monoclinic ZrO2 [P21/c], N on O's site next to Sc on Zr's site, charge -1, spin 1/2, on the O site with 4 Zr at a mean 2.21 Å, about C1 symmetry, nucleus: Zr with 6 O at 2.09 to 2.25 Å and 1 N at 2.21 Å, 2.21 Å from the atom with the most spin
functional: r2SCAN on HSE06 geometries
remark: this charge is never the stable one; the sign means little, as η is near 1
quadrupolar coupling constant of ⁹¹Zr: -24.7 MHz